compound, space group, functional, remark, E_form [eV atom⁻¹]
CoNb, Pnma, PET-OMat-S (machine-learned potential), -, -0.14
PtVMn4C2, Immm, AM05, doubtful: it includes the strain energy of another functional's geometry, -0.27